[r2SCAN] MgHgSeTe in Pmm2, neutral Te-on-Se antisite, 32-atom cell: mean radial shift ⟨Δr⟩ of the defect's first neighbours (negative if inward) = 0.141 angstrom, largest atomic shift in the host crystal = 0.229 angstrom
[r2SCAN] HgCdSTe in R3m, neutral Te vacancy, 28-atom cell: mean radial shift ⟨Δr⟩ of the defect's first neighbours (negative if inward) = -0.455 angstrom, largest atomic shift in the host crystal = 2.741 angstrom
[r2SCAN] Sc3Cu2Zn in P-3m1, neutral Zn-on-Cu antisite (site 1 of 3), 36-atom cell: mean radial shift ⟨Δr⟩ of the defect's first neighbours (negative if inward) = 0.036 angstrom, largest atomic shift in the host crystal = 0.044 angstrom
[PBEsol] ZnCo4Si3 in No. 146, V(Si)^0 center, 32 atoms per supercell: mean radial shift ⟨Δr⟩ of the defect's first neighbours (negative if inward) = -0.022 angstrom, largest atomic shift in the host crystal = 0.099 angstrom
[r2SCAN] Ni2AgZnF8 in Cmmm, neutral F vacancy (next to 1 Ag, 1 F and 2 Ni), 24-atom cell (remark: not the ground state): mean radial shift ⟨Δr⟩ of the defect's first neighbours (negative if inward) = -0.042 angstrom, largest atomic shift in the host crystal = 0.609 angstrom
[r2SCAN] Al3PAsSb in No. 156, V(As)^0 center (site 1 of 2), 48 atoms per supercell: mean radial shift ⟨Δr⟩ of the defect's first neighbours (negative if inward) = -0.147 angstrom, largest atomic shift in the host crystal = 0.327 angstrom
[r2SCAN] SnCa3 in No. 176, V(Ca)^0 center, 24 atoms per supercell: mean radial shift ⟨Δr⟩ of the defect's first neighbours (negative if inward) = -0.092 angstrom, largest atomic shift in the host crystal = 0.444 angstrom
[r2SCAN] Co6CaSb4 in No. 187, V(Co)^0 center (11-fold site), 33 atoms per supercell: mean radial shift ⟨Δr⟩ of the defect's first neighbours (negative if inward) = -0.005 angstrom, largest atomic shift in the host crystal = 0.134 angstrom
[r2SCAN] CoIrW2 in No. 123, V(Co)^0 center, 32 atoms per supercell: mean radial shift ⟨Δr⟩ of the defect's first neighbours (negative if inward) = -0.007 angstrom, largest atomic shift in the host crystal = 0.033 angstrom
[PBEsol] Ga2NiCo2IrFe2 in No. 115, V(Ir)^0 center, 32 atoms per supercell: mean radial shift ⟨Δr⟩ of the defect's first neighbours (negative if inward) = -0.070 angstrom, largest atomic shift in the host crystal = 0.143 angstrom
[r2SCAN] FeRbS2O8 in No. 147, V(O)^0 center (4-fold site), 36 atoms per supercell (remark: not the ground state): mean radial shift ⟨Δr⟩ of the defect's first neighbours (negative if inward) = -0.093 angstrom, largest atomic shift in the host crystal = 0.102 angstrom
[PBEsol] In2Zn2Au4Ca3 in No. 164, Au(In)^0 center, 33 atoms per supercell: mean radial shift ⟨Δr⟩ of the defect's first neighbours (negative if inward) = 0.046 angstrom, largest atomic shift in the host crystal = 0.086 angstrom
[r2SCAN] TaSi2C3 in No. 8, V(Si)^0 center (site 2 of 4), 36 atoms per supercell: mean radial shift ⟨Δr⟩ of the defect's first neighbours (negative if inward) = 0.284 angstrom, largest atomic shift in the host crystal = 0.577 angstrom
[HSE06] Zn2HgPbTe4 in No. 25, V(Te)^0 center (next to 2 Hg and 2 Zn), 32 atoms per supercell: mean radial shift ⟨Δr⟩ of the defect's first neighbours (negative if inward) = 0.044 angstrom, largest atomic shift in the host crystal = 0.882 angstrom
[r2SCAN] Ru12Zr2Si7 in No. 174, V(Si)^0 center (3-fold site), 42 atoms per supercell: mean radial shift ⟨Δr⟩ of the defect's first neighbours (negative if inward) = -0.529 angstrom, largest atomic shift in the host crystal = 0.532 angstrom
[r2SCAN] Al4AuPdY2 in No. 38, Y(Al)^0 center (5-fold site), 32 atoms per supercell: mean radial shift ⟨Δr⟩ of the defect's first neighbours (negative if inward) = 0.104 angstrom, largest atomic shift in the host crystal = 0.191 angstrom
[r2SCAN] La2AsSe in No. 59, V(Se)^0 center, 32 atoms per supercell: mean radial shift ⟨Δr⟩ of the defect's first neighbours (negative if inward) = 0.025 angstrom, largest atomic shift in the host crystal = 0.027 angstrom
[r2SCAN] InNiRh2C in No. 123, V(In)^0 center, 30 atoms per supercell: mean radial shift ⟨Δr⟩ of the defect's first neighbours (negative if inward) = 0.061 angstrom, largest atomic shift in the host crystal = 0.110 angstrom
[PBEsol] Ga6PAs5 in No. 115, V(Ga)^0 center (site 2 of 3), 24 atoms per supercell: mean radial shift ⟨Δr⟩ of the defect's first neighbours (negative if inward) = -0.229 angstrom, largest atomic shift in the host crystal = 0.253 angstrom
[r2SCAN] Zr8CN7 in No. 123, V(N)^0 center (site 4 of 4), 32 atoms per supercell: mean radial shift ⟨Δr⟩ of the defect's first neighbours (negative if inward) = 0.030 angstrom, largest atomic shift in the host crystal = 0.040 angstrom
[r2SCAN] CoPdO3 in R-3, neutral O vacancy, 40-atom cell: mean radial shift ⟨Δr⟩ of the defect's first neighbours (negative if inward) = -0.060 angstrom, largest atomic shift in the host crystal = 0.183 angstrom
[r2SCAN] Cu4La3P4O2 in No. 139, Cu(P)^0 center (4-fold site), 26 atoms per supercell: mean radial shift ⟨Δr⟩ of the defect's first neighbours (negative if inward) = 0.181 angstrom, largest atomic shift in the host crystal = 0.183 angstrom
[r2SCAN] Pd4RuSc5 in No. 123, V(Pd)^0 center (site 2 of 2), 40 atoms per supercell: mean radial shift ⟨Δr⟩ of the defect's first neighbours (negative if inward) = -0.017 angstrom, largest atomic shift in the host crystal = 0.124 angstrom
[r2SCAN] WZr2Si2 in No. 127, V(Si)^0 center, 30 atoms per supercell: mean radial shift ⟨Δr⟩ of the defect's first neighbours (negative if inward) = -0.029 angstrom, largest atomic shift in the host crystal = 0.086 angstrom
[r2SCAN+rVV10] VMoTa3Se10 in No. 160, v(Se)^0 center (site 2 of 10), 45 atoms per supercell: mean radial shift ⟨Δr⟩ of the defect's first neighbours (negative if inward) = 0.383 angstrom, largest atomic shift in the host crystal = 1.525 angstrom
[r2SCAN] MgBaPF in No. 129, V(Mg)^0 center, 64 atoms per supercell: mean radial shift ⟨Δr⟩ of the defect's first neighbours (negative if inward) = 0.068 angstrom, largest atomic shift in the host crystal = 0.071 angstrom
[r2SCAN] GaPtLaN in No. 129, Ga(La)^0 center, 32 atoms per supercell: mean radial shift ⟨Δr⟩ of the defect's first neighbours (negative if inward) = 0.032 angstrom, largest atomic shift in the host crystal = 0.207 angstrom
[r2SCAN] Pt13Rh3 in No. 38, V(Rh)^0 center (next to 11 Pt and 1 Rh), 32 atoms per supercell: mean radial shift ⟨Δr⟩ of the defect's first neighbours (negative if inward) = -0.048 angstrom, largest atomic shift in the host crystal = 0.061 angstrom
[r2SCAN] Zn5Cd3S4Se4 in No. 156, Se(S)^0 center (site 1 of 4), 48 atoms per supercell: mean radial shift ⟨Δr⟩ of the defect's first neighbours (negative if inward) = 0.088 angstrom, largest atomic shift in the host crystal = 0.105 angstrom
[r2SCAN] AlZnPd4Zr2 in No. 164, V(Al)^0 center, 72 atoms per supercell: mean radial shift ⟨Δr⟩ of the defect's first neighbours (negative if inward) = -0.037 angstrom, largest atomic shift in the host crystal = 0.074 angstrom
[r2SCAN] AlGa5As3Sb3 in No. 6, Al(Ga)^0 center (site 5 of 5), 24 atoms per supercell: mean radial shift ⟨Δr⟩ of the defect's first neighbours (negative if inward) = 0.001 angstrom, largest atomic shift in the host crystal = 0.008 angstrom
[r2SCAN] AlIn6Sb7 in No. 44, V(Sb)^0 center (site 1 of 4), 28 atoms per supercell: mean radial shift ⟨Δr⟩ of the defect's first neighbours (negative if inward) = -0.321 angstrom, largest atomic shift in the host crystal = 0.929 angstrom